1. HfMoAs4 (hafnium molybdenum arsenide) [No. 8]: DFT (r2SCAN) solar absorptance of an opaque sample 50 %, T_vis of a 10 nm film 19 %, hyperbolic bandwidth 0.00 eV, mean ε2 over 800–2500 nm (interband only, no Drude term) 17
2. pyrite-type lead dioxide: DFT (r2SCAN) solar absorptance of an opaque sample 77 %, T_vis of a 10 nm film 70 %, mean ε2 over 800–2500 nm (interband only, no Drude term) 4.6
3. SrLaAuSn [F-43m]: DFT (r2SCAN) solar absorptance of an opaque sample 43 %, T_vis of a 10 nm film 21 %, mean ε2 over 800–2500 nm (interband only, no Drude term) 44
4. Y2Sc2Sn2C [I4/mmm]: DFT (r2SCAN) solar absorptance of an opaque sample 53 %, T_vis of a 10 nm film 26 %, hyperbolic bandwidth 0.00 eV, mean ε2 over 800–2500 nm (interband only, no Drude term) 19
5. ZnSnSb2 [P-4m2]: r²SCAN+rVV10 solar absorptance of an opaque sample 58 %, T_vis of a 10 nm film 34 %, hyperbolic bandwidth 0.00 eV, mean ε2 over 800–2500 nm (interband only, no Drude term) 6.2
6. SrBiO3 [R-3]: DFT (r2SCAN) solar absorptance of an opaque sample 81 %, T_vis of a 10 nm film 89 %, hyperbolic bandwidth 0.47 eV, mean ε2 over 800–2500 nm (interband only, no Drude term) 3.2
7. La6Ge2SiSe3 [No. 12]: r²SCAN+rVV10 solar absorptance of an opaque sample 64 %, T_vis of a 10 nm film 49 %, hyperbolic bandwidth 0.00 eV, mean ε2 over 800–2500 nm (interband only, no Drude term) 14
8. Ca2CrH6 (calcium chromium hydride) [No. 225]: DFT (r2SCAN) solar absorptance of an opaque sample 86 %, T_vis of a 10 nm film 90 %, mean ε2 over 800–2500 nm (interband only, no Drude term) 0.46
9. SrMgSn intermetallic [No. 62]: DFT (r2SCAN) solar absorptance of an opaque sample 50 %, T_vis of a 10 nm film 15 %, hyperbolic bandwidth 0.00 eV, mean ε2 over 800–2500 nm (interband only, no Drude term) 3.9
10. YCr2O6 (yttrium chromium oxide) [No. 162]: r²SCAN+U solar absorptance of an opaque sample 75 %, T_vis of a 10 nm film 73 %, hyperbolic bandwidth 0.00 eV, mean ε2 over 800–2500 nm (interband only, no Drude term) 8.9
11. SrZnSb2 (strontium zinc antimonide) [No. 62]: r²SCAN+rVV10 solar absorptance of an opaque sample 54 %, T_vis of a 10 nm film 41 %, hyperbolic bandwidth 0.00 eV, mean ε2 over 800–2500 nm (interband only, no Drude term) 23
12. ZrTi2Pd4P4 (zirconium titanium palladium phosphide) [No. 6]: DFT (r2SCAN) solar absorptance of an opaque sample 47 %, T_vis of a 10 nm film 23 %, hyperbolic bandwidth 0.00 eV, mean ε2 over 800–2500 nm (interband only, no Drude term) 30
13. EuCa2AsCl3 [No. 123]: r²SCAN+rVV10 solar absorptance of an opaque sample 84 %, T_vis of a 10 nm film 79 %, hyperbolic bandwidth 0.00 eV, mean ε2 over 800–2500 nm (interband only, no Drude term) 1.6
14. TiIrAl intermetallic [No. 189]: DFT (r2SCAN) solar absorptance of an opaque sample 45 %, T_vis of a 10 nm film 15 %, hyperbolic bandwidth 0.00 eV, mean ε2 over 800–2500 nm (interband only, no Drude term) 22
15. TiInCuSe2S [No. 63]: DFT (r2SCAN) solar absorptance of an opaque sample 56 %, T_vis of a 10 nm film 37 %, hyperbolic bandwidth 0.00 eV, mean ε2 over 800–2500 nm (interband only, no Drude term) 16
16. LiSr2InGe2 (lithium strontium indium germanide) [No. 62]: DFT (r2SCAN) solar absorptance of an opaque sample 50 %, T_vis of a 10 nm film 17 %, hyperbolic bandwidth 0.00 eV, mean ε2 over 800–2500 nm (interband only, no Drude term) 7.2